First-principles data

When a free-standing (100) film of 6 cation layers cut from monoclinic (P21/c) HfO2 (at -1.5% biaxial strain, bare) is calculated with r²SCAN+rVV10 (remark: not checked against measurements; the k-mesh can miss a band edge), the electron affinity (from the bulk band edge, mean of both faces) is 3.22 eV.

We ran r²SCAN+rVV10 on an m-ZrO₂ (111) slab in vacuum (P21/c, 5 cation layers) (biaxially strained by +1.5%, no adsorbates) (remark: not checked against measurements; the k-mesh can miss a band edge) and found that its electron affinity (from the bulk band edge, mean of both faces) is 3.01 eV.